Computed values

Within r²SCAN+rVV10//rev-vdW-DF2, the elementary step CH3CNC* + O* → CH2CNC* + OH* on Ru(0001) (remark: not checked against measurements) is found to have a reaction energy relative to isolated adsorbed species, without coadsorbate interactions of 0.55 eV. *CH3CO → *CH2CO + *H over Mo(110) was studied in rev-vdW-DF2 (remark: not checked against measurements), where its reaction energy relative to isolated adsorbed species, without coadsorbate interactions equals -0.22 eV.